| compound | symmetry | case | functional | result | observed |
|---|---|---|---|---|---|
| orthorhombic W₂Mo₄RuIr | Pmmm | - | DFT-PBEsol | θD^el 396.5 K | - |
| LaPd2Ga | R-3m | - | optB88-vdW | E_form -0.83 eV/atom | - |
| Cd2STe | R-3m | - | DFT-PBEsol | density of states N(E) averaged over approximately EF ± 0.2 eV 0.266 states/eV per atom | - |
| Cu5ZnSe | P4/mmm | - | HSEsol | atomic volume 13.5 Å³ per atom | - |
| tetragonal HfPt₂Zn | P4/mmm | - | DFT-PBEsol | E_form -0.73 eV/atom | - |
| antifluorite lithium oxide | - | +4.5% uniaxial strain along [111], other dimensions held | GW (G0W0@PBE) | calculated electronic band gap 7.16 eV | unstrained Li2O (Fm-3m): band gap = 8.0 eV (single crystal) |
| orthorhombic magnesium orthogermanate | Imma | - | DFT-PBEsol | electron band mass 0.35 m_0 | - |
| orthorhombic SrAu₂AgGe | Imm2 | - | DFT-PBEsol | polycrystalline longitudinal sound velocity 3.186 km s⁻¹; speed of sound (shear waves, polycrystal) 1.292 km s⁻¹; θD^el 156.7 K | - |